DFT results

Q: What does SevenNet-0 (machine-learned potential) give for trigonal ScHf3N2S2 in P3m1?
A: The ΔHf is -1.70 eV atom⁻¹.

Q: What does SCAN+rVV10 give for orthorhombic As2Te5 in Fdd2?
A: The ΔHf is 0.13 eV atom⁻¹.

Task: estimate the r2SCAN+SOC result for monoclinic Cs2Cd2SPo2 in C2/m (remark: doubtful: it includes the strain energy of another functional's geometry).
Answer: ΔHf -0.86 eV atom⁻¹

Q: What does SG4 give for tetragonal HfTaV2Ge2 in P4mm?
A: The ΔHf is -0.60 eV atom⁻¹.